DFT results

| Crystal | Space group | Functional | Remark | Hole mass (harmonic mean over directions) [m_e] |
|---|---|---|---|---|
| ZnGa6SiN8 | P-42m, no. 111 | GGA-PBEsol | doubtful | 0.502 |
| SnSi4C5 | P3m1 | GFN1-xTB (tight binding) | - | 1.355 |